DFT results

| crystal | space group | theory | ρ [g/cm³] | signed distance to the hull of all other phases (positive above) [meV per atom] |
|---|---|---|---|---|
| MgMnFeTaO6 | R3 | r2SCAN+U | 6.28 | 38 |